First-principles data

* Ba6BiNa2O12Ta (R-3): LDA formation energy -2.74 eV atom⁻¹
* LaIr5 (P6/mmm): MACE-MPA-0 (machine-learned potential) formation energy -0.28 eV atom⁻¹
* GeNbSiW (Pmm2): PBE (remark: doubtful: it includes the strain energy of another functional's geometry) formation energy -0.10 eV atom⁻¹
* YSc2InN4 (P1): LAK (remark: doubtful: it includes the strain energy of another functional's geometry) formation energy -1.45 eV atom⁻¹